{"formula": "antifluorite potassium selenide", "xc": "r2SCAN+rVV10", "F_vib(50 K) [meV atom⁻¹]": 19, "F_vib(100 K) [meV atom⁻¹]": 12, "F_vib(200 K) [meV atom⁻¹]": -16, "F_vib(298 K) [meV atom⁻¹]": -56, "F_vib(600 K) [meV atom⁻¹]": -222, "F_vib(1000 K) [meV atom⁻¹]": -502}
{"formula": "RbVBr3", "sg": "P63cm", "xc": "r2SCAN+U+rVV10", "F_vib(50 K) [meV atom⁻¹]": 19, "F_vib(100 K) [meV atom⁻¹]": 11, "F_vib(200 K) [meV atom⁻¹]": -18, "F_vib(298 K) [meV atom⁻¹]": -60, "F_vib(600 K) [meV atom⁻¹]": -231, "F_vib(1000 K) [meV atom⁻¹]": -517}
{"formula": "orthorhombic calcium chloride", "sg": "Pnnm", "xc": "r2SCAN+rVV10", "F_vib(50 K) [meV atom⁻¹]": 29, "F_vib(100 K) [meV atom⁻¹]": 24, "F_vib(200 K) [meV atom⁻¹]": 3, "F_vib(298 K) [meV atom⁻¹]": -28, "F_vib(600 K) [meV atom⁻¹]": -169, "F_vib(1000 K) [meV atom⁻¹]": -416}
{"formula": "Zr2N2Se", "sg": "P63/mmc", "xc": "r²SCAN", "F_vib(50 K) [meV atom⁻¹]": 60, "F_vib(100 K) [meV atom⁻¹]": 58, "F_vib(200 K) [meV atom⁻¹]": 48, "F_vib(298 K) [meV atom⁻¹]": 30, "F_vib(600 K) [meV atom⁻¹]": -63, "F_vib(1000 K) [meV atom⁻¹]": -243}
{"formula": "Ba3La2C5O15F2", "sg": "C2/m", "xc": "r²SCAN", "F_vib(50 K) [meV atom⁻¹]": 92, "F_vib(100 K) [meV atom⁻¹]": 90, "F_vib(200 K) [meV atom⁻¹]": 78, "F_vib(298 K) [meV atom⁻¹]": 59, "F_vib(600 K) [meV atom⁻¹]": -30, "F_vib(1000 K) [meV atom⁻¹]": -199}
{"formula": "Cs2B12Cl12 (cesium dodecachlorododecaborate)", "sg": "R-3", "xc": "r²SCAN", "F_vib(50 K) [meV atom⁻¹]": 79, "F_vib(100 K) [meV atom⁻¹]": 76, "F_vib(200 K) [meV atom⁻¹]": 61, "F_vib(298 K) [meV atom⁻¹]": 40, "F_vib(600 K) [meV atom⁻¹]": -58, "F_vib(1000 K) [meV atom⁻¹]": -241}
{"formula": "HgZnS2", "sg": "Pmc21", "xc": "r²SCAN", "F_vib(50 K) [meV atom⁻¹]": 31, "F_vib(100 K) [meV atom⁻¹]": 26, "F_vib(200 K) [meV atom⁻¹]": 3, "F_vib(298 K) [meV atom⁻¹]": -30, "F_vib(600 K) [meV atom⁻¹]": -174, "F_vib(1000 K) [meV atom⁻¹]": -424}
{"formula": "FeAl3 (iron trialuminide)", "sg": "P42/mnm", "xc": "r²SCAN", "F_vib(50 K) [meV atom⁻¹]": 52, "F_vib(100 K) [meV atom⁻¹]": 51, "F_vib(200 K) [meV atom⁻¹]": 41, "F_vib(298 K) [meV atom⁻¹]": 23, "F_vib(600 K) [meV atom⁻¹]": -72, "F_vib(1000 K) [meV atom⁻¹]": -255}